Calculations on tetragonal Mn₉Ge in P4/m with r²SCAN yield a calculated band gap of 0.0 eV.

With HSE06, we obtain for Cs2LiAlAs2 in P-4m2 a calculated band gap of 1.1 eV.

Calculations on tetragonal ReMo₂Ca₂TlO₁₂ in I4₁/a with r²SCAN yield a calculated band gap of 2.5 eV.

With HSE06, we obtain for tetragonal Cu₂PbO₄ in I4₁/a a calculated band gap of 0.0 eV.

With r²SCAN, we obtain for monoclinic ZnY₂F₈ in C2 a calculated band gap of 6.9 eV.

With HSE06, we obtain for monoclinic GaCsSb₄Si₂Se₁₂ in Cc a calculated band gap of 2.5 eV.

With r²SCAN, we obtain for hexagonal Nb₃AsS₃ in P6₃/m a calculated band gap of 0.0 eV.

Calculations on AgI in P-3m1 with HSE06+D3 yield a calculated band gap of 2.5 eV. Experiment gives AgI (cubic) a band gap of 2.8 eV.

With HSE06, we obtain for triclinic As₁₇H₁₇S₂₃ in P1 a calculated band gap of 2.8 eV.

With r²SCANh, we obtain for triclinic Ta₇IrSmK₇O₂₄ in P1 (remark: 4f levels left out) a calculated band gap of 2.0 eV.

Calculations on rhombohedral TaErCa₂O₆ in R3 with HSE06 (remark: 4f levels left out) yield a calculated band gap of 6.4 eV.

Calculations on valentinite (diantimony trioxide) with HSE06 yield a calculated band gap of 2.9 eV. When it is measured, the optical gap is 3.3 eV (orthorhombic).

With HSE06, we obtain for monoclinic MgAg₂SiO₄ in Pc a calculated band gap of 2.5 eV.

Calculations on monoclinic Al₂GaAgS₅ in P2₁ with HSE06 yield a calculated band gap of 2.8 eV.

With HSE06, we obtain for BeHgSi2As4 in I-4 a calculated band gap of 1.7 eV.

Calculations on V3(BO3)2 in Pnnm with HSE06 yield a calculated band gap of 3.6 eV.